- In3Ga2AlAs6 [P1], P substituting for As (site 1 of 3), 1 in 18: PET-OMat-S (machine-learned potential) substitution energy -0.04 eV
- scheelite-type barium tungstate, iron replacing tungsten, 1 of 4 replaced: DFT-PBEsol substitution energy 5.68 eV
- HgZn2SeTe2 [P3m1]: r2SCANh computed widest gap near the Fermi level 0.531 eV, computed gap between filled and empty levels 0.531 eV
- LaPd4Sn6 [I-42m], (001) surface plane, 10.0 Å thin film: r2SCAN+D3(BJ) work function 4.50 eV